First-principles data

ZrNbAl4 (P6/mmm) by mBEEF (remark: doubtful: the cell and its end members may not have kept one structure) → mixing energy relative to NbAl$_2$ and ZrAl$_2$ in the P6/mmm structure 42.82 meV atom⁻¹